Computed values

K4Au7Ge2 [R-3m, no. 166] was studied in LDA, where its density of states within about 0.4 eV of the Fermi energy equals 0.249 states/eV per atom.
Within LDA, an Ag_In center in Ir3InAl2 [P4/mmm, no. 123] (1 in 4) is found to have a density of states within about 0.4 eV of the Fermi energy of 0.279 states/eV per atom.
Within r²SCAN, a neutral W vacancy (next to 12 Co, 1 Nb and 3 Ta) in TaNbW2Co8 [P3m1] (36-atom cell) is found to have a density of states within about 0.4 eV of the Fermi energy of 1.025 states/eV per atom, a spin polarisation near the Fermi level of -31.15 %, a total magnetic moment per cell of 39.23 Bohr magnetons and a highest spin magnetic moment among all atomic sites of 1.706 Bohr magnetons.
Ge substituting for Cu in Pt2CuAl [P4/mmm] (1 in 8) was studied in rev-vdW-DF2, where its density of states within about 0.4 eV of the Fermi energy equals 0.237 states/eV per atom.